Computed values

At the MACE-MPA-0 (machine-learned potential) level, Ba2Ag2S3O (space group Fmmm) (remark: doubtful: the cell and its end members may not have kept one structure) shows a mixing enthalpy with respect to P4/mmm BaAgO$_{2}$ and P4/mmm BaAgS$_{2}$ of 54.37 meV/atom. According to HSE06, BaAgSO (space group Pmmm, orthorhombic) (remark: doubtful: the cell and its end members may not have kept one structure) has a mixing enthalpy with respect to P4/mmm BaAgO$_{2}$ and P4/mmm BaAgS$_{2}$ of 190.5 meV/atom.